Computed values

- HfO2(-111) (monoclinic, fluorinated, F coverage 18.3 nm⁻²), C atom (bonded to 3 H and C; one of 2 alike) of intact adsorbed acetone, coverage 0.76 per nm²: r²SCAN+rVV10 (remark: the surface is metastable, as it has a lower form; a bond of the surface opens) minimum C–H bond length 1.09 Å, maximum bond distance r_max(C–H) 1.10 Å, interatomic distance between bonded C atoms 1.48 Å, z − z(top heavy atom of the adsorbate-free surface) 1.4 Å
- ZnO(10-10) (wurtzite, clean surface), C atom (in C9H17N2Zr; bonded to 3 H and N; one of 4 alike) of the adsorbed product of the step ZrCp(NMe2)3 → Zr(C5H5)(NMe2)2* + NMe2*, coverage 0.75 per nm²: r²SCAN+rVV10 (remark: the product may have lower forms) minimum C–H bond length 1.08 Å, maximum bond distance r_max(C–H) 1.10 Å, C–N bond length 1.47 Å, z − z(top heavy atom of the adsorbate-free surface) 2.7 Å
- bare (110)-oriented tantalum surface, C atom (in C6H18HfN3; bonded to 3 H and N; C-N 1.47 Å; one of 5 alike) of the adsorbed product of the step Hf(NMe2)4 → Hf(NMe2)3* + NMe2*, coverage 0.81 per nm²: r²SCAN+rVV10 (remark: the product may have lower forms) minimum C–H bond length 1.09 Å, maximum bond distance r_max(C–H) 1.10 Å, z − z(top heavy atom of the adsorbate-free surface) 3.2 Å